[r2SCAN meta-GGA] Y3NiIn3Sn2 (P-62m): size of the spin moment per nickel atom with spin-orbit interaction included = 0.36 μB
[r2SCAN meta-GGA] BiCmO2Cl2 (P4mm): abs(ms) on Cm (SOC) = 6.24 μB
[r2SCAN meta-GGA] TlNpMoO₆ (P3̄1c, trigonal): size of the spin moment per neptunium atom with spin-orbit interaction included = 1.62 μB, total spin magnetization with SOC = 1.87 μB per formula unit
[r2SCAN meta-GGA] RhPt₃ (Pm3̄m, cubic): size of the spin moment per rhodium atom with spin-orbit interaction included = 0.34 μB, size of the spin moment per platinum atom with spin-orbit interaction included = 0.17 μB, total spin magnetization with SOC = 0.83 μB per formula unit
[r2SCAN meta-GGA] Li₄CuPu₃S₈ (R3̄m, rhombohedral): size of the spin moment per copper atom with spin-orbit interaction included = 0.21 μB, size of the spin moment per plutonium atom with spin-orbit interaction included = 4.14 μB, total spin magnetization with SOC = 12.53 μB per formula unit
[r²SCAN+U] Na2NpF8 (I4/mmm): size of the spin moment per neptunium atom with spin-orbit interaction included = 0.86 μB, total spin magnetization with SOC = 0.90 μB per formula unit
[r²SCAN+rVV10] Cs3Sc3NpSe8 (R-3m): size of the spin moment per neptunium atom with spin-orbit interaction included = 2.89 μB
[r2SCAN meta-GGA] Hf₆MnIn₂ (P6̄2m, hexagonal): size of the spin moment per manganese atom with spin-orbit interaction included = 2.44 μB
[r²SCAN+rVV10] KCuPuSe2S (P21/m): size of the spin moment per plutonium atom with spin-orbit interaction included = 4.09 μB
[r2SCAN meta-GGA] NaPdPtO₄ (Imma, orthorhombic): size of the spin moment per palladium atom with spin-orbit interaction included = 0.53 μB
[r2SCAN meta-GGA] Ta₆FeAs₂ (P6̄2m, hexagonal): size of the spin moment per iron atom with spin-orbit interaction included = 0.44 μB
[r2SCAN meta-GGA] Ni₂PdPt (P4/mmm, tetragonal): size of the spin moment per nickel atom with spin-orbit interaction included = 0.94 μB, size of the spin moment per palladium atom with spin-orbit interaction included = 0.36 μB, size of the spin moment per platinum atom with spin-orbit interaction included = 0.39 μB, total spin magnetization with SOC = 2.48 μB per formula unit
[r2SCAN meta-GGA] YHfFe4 (F-43m): size of the spin moment per yttrium atom with spin-orbit interaction included = 0.48 μB, size of the spin moment per hafnium atom with spin-orbit interaction included = 0.83 μB, size of the spin moment per iron atom with spin-orbit interaction included = 2.52 μB, total spin magnetization with SOC = 7.05 μB per formula unit
[r²SCAN+U] TlNp2Br8 (P-1): size of the spin moment per neptunium atom with spin-orbit interaction included = 3.29 μB, total spin magnetization with SOC = 6.76 μB per formula unit
[r²SCAN+U] RaSr₂Mn₂Si₄O₁₄ (C2, monoclinic): size of the spin moment per manganese atom with spin-orbit interaction included = 3.32 μB, total spin magnetization with SOC = 8.00 μB per formula unit
[r²SCAN+rVV10] NaAg2ICl8 (P2/m): size of the spin moment per silver atom with spin-orbit interaction included = 0.36 μB
[r²SCAN+rVV10] Cs₂LiRuI₆ (P3̄m1, trigonal): size of the spin moment per ruthenium atom with spin-orbit interaction included = 0.80 μB
[r2SCAN meta-GGA] MnNi₄Pt₇ (P1̄, triclinic): size of the spin moment per manganese atom with spin-orbit interaction included = 3.90 μB, size of the spin moment per nickel atom with spin-orbit interaction included = 0.95 μB, total spin magnetization with SOC = 9.45 μB per formula unit
[r2SCAN meta-GGA] MnAu₆ (P4/mmm, tetragonal): size of the spin moment per manganese atom with spin-orbit interaction included = 4.31 μB
[r2SCAN meta-GGA] Mn₆CoIr (Cmmm, orthorhombic): size of the spin moment per cobalt atom with spin-orbit interaction included = 1.67 μB, size of the spin moment per iridium atom with spin-orbit interaction included = 0.26 μB, total spin magnetization with SOC = 8.44 μB per formula unit
[r2SCAN meta-GGA] Sc₃FeGa₃Sn₂ (P6̄2m, hexagonal): size of the spin moment per iron atom with spin-orbit interaction included = 1.46 μB
[r²SCAN+rVV10] KGdHgTe₃ (Cmcm, orthorhombic): size of the spin moment per gadolinium atom with spin-orbit interaction included = 6.99 μB
[r2SCAN meta-GGA] ThNp3S4 (Cmmm): size of the spin moment per neptunium atom with spin-orbit interaction included = 3.47 μB, total spin magnetization with SOC = 3.91 μB per formula unit
[r2SCAN meta-GGA] Ni3Pt (Pmm2): size of the spin moment per platinum atom with spin-orbit interaction included = 0.35 μB, total spin magnetization with SOC = 2.64 μB per formula unit